harmonic transition-state theory on optB88-vdW//rev-vdW-DF2 gives the surface reaction SiH₂I₂* → SiH₂I* + I* on silicon-terminated Mo₃Si(110) precovered with 3.7 N(CH₃)₂/nm² (simulation cell of 1.35 nm² in the surface plane) (remark: the same calculation in rev-vdW-DF2 missed its lab check on clean surfaces' barriers; the layer rearranges into a higher form than its reference, and a lower one may exist; the search may have missed a lower arrangement of the layer; any barrier to entering the layer is left out) a log10(s_r) at 300 °C, with s_r the reactive sticking coefficient without blocking by the layer of 0.0.